DFT results

At the transition-state theory on ωB97M-V//r2SCAN+rVV10 level, TiCl4 adsorbed on a full inhibitor layer of acetic acid (bound by AcOH + OH* → C2H3O2* + H2O; 3.4 per nm²), less one molecule per cell, on a-SiO₂ slab with 4.1 surface OH per nm² (1.45 nm² supercell) (remark: not checked against measurements; one patch of a glass that a learned potential made; the slab has a lower form; with estimated vibrations) shows an Arrhenius activation energy E_a,des for desorption of the intact molecule, T = 250 °C of 0.89 eV, a lg(k_des/s⁻¹), molecular desorption, T = 150 °C of 6.3, a lg(k_des/s⁻¹), molecular desorption, T = 250 °C of 8.4 and a lg(k_des/s⁻¹), molecular desorption, T = 350 °C of 9.7.